Compound & Symmetry & Case & Theory & Remark & Result \\
\hline
4H-SiC & - & Ag in an interstitial position (Ag_i), 4H polytype, charge 0, spin 1/2, about Cs symmetry & PBEsol on HSE06 geometries & this charge is never the stable one & net unpaired spin on all silver atoms combined 0.02 electrons; net unpaired spin on all carbon atoms combined 0.42 electrons; net unpaired spin on all silicon atoms combined 0.56 electrons \\
wurtzite ZnO & P63mc & Ag on Zn's site next to a vacancy of O, charge +2, spin 1/2, about Cs symmetry & r2SCAN on HSE06 geometries & - & net unpaired spin on all silver atoms combined 0.34 electrons; net unpaired spin on all oxygen atoms combined 0.60 electrons; net unpaired spin on all zinc atoms combined 0.05 electrons \\